| Compound | System | Theory | Remark | Order of magnitude, log10(k/s⁻¹), of the forward rate with zero-point vibrational energy correction at 125 °C | Order of magnitude, log10(k/s⁻¹), of the forward rate with zero-point vibrational energy correction at 400 °C | log10(k$_{rev}$/s⁻¹) with zero-point energy correction at 125 °C | log10(k$_{rev}$/s⁻¹) with zero-point energy correction at 400 °C |
|---|---|---|---|---|---|---|---|
| O vacancy near the nitrided SiO$_{2}$/4H-SiC interface (polar faces) | 0.4 Å into the amorphous SiO2 from interface 1, the Si face, (0001), of 4H-SiC against nitrided SiO2, total charge 0, reaction: Si-Si + H2 → Si-H + H-Si | HSE06 + transition-state theory with a kT/h prefactor | one path at one site in one model; may include a change elsewhere in the stack; not checked against measurements | -11.6 | -1.4 | -13.5 | -2.5 |
| O-vacancy defect near the SiO$_{2}$/Si(001) interface, structure 2 | 1.4 Å into the Si from interface 1, total charge 0, reaction: Si-Si + H2O → Si-OH + H-Si | r²SCAN+rVV10 + transition-state theory with a kT/h prefactor | one path at one site in one model; may include a change elsewhere in the stack; not checked against measurements | -2.0 | 4.3 | -4.3 | 3.0 |